Computed values

Compound  Symmetry  System  Theory  Result
silver cadmium tin telluride Ag2CdSnTe4  I-4, #82  temperature: 300, bands: hse06, carriers: holes, doping: 19  strained cells' levels (r2SCAN, without spin-orbit coupling)  deformation potential E_def of the valence band 2.9 eV
intermetallic Nb4Sn  Cmmm, #65  -  r2SCAN meta-GGA  average volume per atom 18.8 Å3/atom